TbPO4 (I41/amd), neutral Tb vacancy, Tb-rich by r2SCAN → formation enthalpy 17.08 eV
Ag2MgGeO4 (Pc), neutral Ge vacancy, Ge-rich conditions by r2SCAN → formation enthalpy 8.43 eV
Ca6TaO8 (Fm-3m), neutral O vacancy, O-rich by r2SCAN → formation enthalpy 6.31 eV
MAX-phase Zr2InN, neutral In vacancy, In-rich conditions by r2SCAN → formation enthalpy 2.65 eV